Calculated properties

## EuSrZr2O6 [Cmmm]
PBE+U results
ΔE_f: -3.70 eV atom⁻¹

## MgZnO2 [P-4m2], -0.75% biaxial strain in the (001) plane
r²SCAN results
lowest Γ-point phonon frequency excluding acoustic modes (imaginary reported as negative): 184.1 cm⁻¹
average electronic part of the relative permittivity: 3.438

## PbHgSSe [R3m], at 2 GPa
PBEsol results
average volume per atom: 23.5 A^3/atom

## titanium monosulfide (TiS) [P6_3/mmc], +1.5% uniaxial strain along [11-20]
SevenNet-0 (machine-learned potential) results
lowest Γ-point phonon frequency excluding acoustic modes (imaginary reported as negative): 172.7 cm⁻¹

## FeTeS [Pmn2_1], +4.5% shear strain between [001] and [100]
PBE results
strain energy: 7.316 meV atom⁻¹
shear stress: 2.938 GPa

## SnHfNb2S8 [P3m1]
LDA results
remark: doubtful: it includes the strain energy of another functional's geometry
ΔE_f: -1.21 eV atom⁻¹

## Ti5Nb [Pmm2], -3% biaxial strain in the (001) plane
PBE results
average volume per atom: 16.8 A^3/atom

## Cu3Au3Sn2 [Amm2]
WC results
remark: doubtful: it includes the strain energy of another functional's geometry
ΔE_f: -0.03 eV atom⁻¹

## CoAs [Pnma], +3% biaxial strain in the (001) plane, other dimensions held
PBE results
remark: doubtful
strain energy: 26.03 meV atom⁻¹

## SnSi3O8 [Immm]
PBE+D3 results
effective mass of electrons: 0.34 m₀

## CdZnSe2 [R-3m]
PBEsol results
remark: doubtful
density of states within about 0.2 eV of the Fermi energy: 0.243 states/eV per atom

## InAlO3 [R-3c], on the lattice of YAlO3
r²SCAN results
remark: without LO-TO splitting
ω_max(Γ): 703 cm⁻¹